Calculated properties

At the HISS level, orthorhombic Al$_{3}$GaP$_{2}$AsSb (Pmm2) shows an average volume per atom of 23 Å3/atom.
At the HSE06 level, YCuPb5 (P4/mmm) shows a formation energy from the elements of -0.1 eV/atom.
According to r2SCAN+rVV10, trigonal HfMn$_{2}$S$_{6}$ (P$\bar{3}$m1) (remark: doubtful) has a lowest ω$_{opt}$(Γ) (< 0 if imaginary) of 24.23 1/cm.
According to r2SCAN, tetragonal Sr$_{3}$CaF$_{8}$ (I4/mmm) (remark: without LO-TO splitting) has a highest-frequency Γ mode without LO–TO splitting of 366 1/cm.
According to r2SCAN, tetragonal CsCl$_{2}$ (I4/mmm) (-1% uniaxial strain along [100]) has a total (electronic + ionic) dielectric constant of 9.
According to PBEsol, rhombohedral Pb$_{2}$MgSn$_{2}$S$_{5}$ (R$\bar{3}$m) (on the lattice of Pb2CdSn2S5) has a lowest ω$_{opt}$(Γ) (< 0 if imaginary) of 35.56 1/cm.
At the r2SCAN+SOC level, ZnAl2SeTe3 (P1) (-2.25% uniaxial strain along [001]) shows an average volume per atom of 29 Å3/atom.
At the rVV10 level, CuF3 (C2/m) shows a lowest ω$_{opt}$(Γ) (< 0 if imaginary) of 147.2 1/cm.
At the r2SCAN level, tetragonal Mo$_{5}$RhAl$_{2}$ (P$\bar{4}$m2) shows an average DOS within approximately ±0.2 eV of the Fermi level of 0.703 states/eV per atom.
According to HSE06, monoclinic CaAl$_{2}$O$_{4}$ (calcium monoaluminate) (P2$_{1}$/m) (+1.6% biaxial strain in the (001) plane, other dimensions held) has an average nearest-neighbor distance ⟨d$_{NN}$⟩ of 1.959 Å, a shortest center-to-vertex distance in the O coordination polyhedron of 1.879 Å and a longest O–X distance (X = first-shell neighbor) of 1.995 Å.
At the vdW-DF3-opt1 level, orthorhombic Nb$_{5}$Sn (Cmmm) shows an average DOS within approximately ±0.2 eV of the Fermi level of 0.897 states/eV per atom.
At the HSE06 level, tetragonal BaLaTi$_{2}$O$_{5}$ (P4/mmm) (remark: doubtful: it includes the strain energy of another functional's geometry) shows a formation energy from the elements of -3.1 eV/atom.
According to r2SCAN, tetragonal SrMgAg (P4/nmm) has a phonon-limited basal-plane resistivity at 300 K of 10.80 uOhm cm, a phonon contribution to the c-axis resistivity at 300 K of 32.44 uOhm cm, an electron-phonon coupling constant λ of 0.322 and an electron mean free path at 300 K of 11.01 nm.
According to PBEsol, rhombohedral NaMgZnBO$_{3}$Br$_{2}$ (R3) (remark: without LO-TO splitting) has a highest-frequency Γ mode without LO–TO splitting of 1269 1/cm.
At the r2SCAN level, tetragonal LaTiSi (P4/nmm) shows an average volume per atom of 23 Å3/atom.
According to WC, cubic ScCdNi$_{4}$ (F$\bar{4}$3m) has an average DOS within approximately ±0.2 eV of the Fermi level of 0.692 states/eV per atom.